Within r2SCAN on r2SCAN+rVV10 geometries, an N atom (in a molecule with no bond to the surface; bonded to 2 C and Sn; accepting an H bond from O; one of 3 alike) of intact adsorbed Sn(NMe2)4 on SiO2(101) (α-cristobalite, single SiOH: 4.9 nm⁻²) (surface concentration Γ = 0.61 nm⁻²) is found to have a Bader charge of N (ground state) of -1.25 e, a Bader charge of N (with the core hole, counting its charge) of -1.19 e, an adsorbate's gain of Bader electrons with the core hole (which overstates the charge transfer) of 0.10 and a range of the initial-state N 1s shifts over the like atoms (highest less lowest) of 0.13 eV.